Calculated properties

When monoclinic Li4Fe3Cr3Nb2O16 [Cm] is calculated with r2SCAN+U, the modulus of elasticity in shear is 75 GPa and the Young's modulus is 193 GPa. When monoclinic SrTiGeO5 [P21/c] is calculated with r2SCAN, the modulus of elasticity in shear is 48 GPa and the Young's modulus is 126 GPa. When rhombohedral SrSiF6 [R-3m] is calculated with r2SCAN, the modulus of elasticity in shear is 32 GPa and the Young's modulus is 83 GPa. When Rb2SbBr5 [I4mm] is calculated with r2SCAN+rVV10, the modulus of elasticity in shear is 7 GPa and the Young's modulus is 19 GPa.